[r²SCAN] VN in #187, Fe interstitial (remark: not checked against measurements): E_sol(Fe) vs. bulk Fe = 8.03 eV